1. rutile SnO2 (P42/mnm), Hg on Sn's site, charge +1, spin 1/2, about C2h symmetry, nucleus: Sn with 6 O at 2.03 to 2.07 Å, 2.04 Å from the atom with the most spin, mean of 2 alike: HSE06 hybrid DFT (remark: the isotropic part lacks core polarization) ¹¹⁹Sn isotropic hyperfine parameter 147 MHz, anisotropic ¹¹⁹Sn hyperfine coupling constant b (A∥ = a + 2b) -2.45 MHz
2. m-hafnia, F-Sn pair (F_O–Sn_Hf), charge 0, spin 1/2, on the O site with 3 Hf at a mean 2.08 Å, about C1 symmetry, nucleus: Sn with 5 O at 2.05 to 2.32 Å and 1 F at 2.34 Å, part of the defect and with the most spin: PBEsol on HSE06 geometries (remark: this charge is never the stable one; the isotropic part lacks core polarization) ¹¹⁹Sn isotropic hyperfine parameter -22869 MHz, anisotropic ¹¹⁹Sn hyperfine coupling constant b (A∥ = a + 2b) -74.0 MHz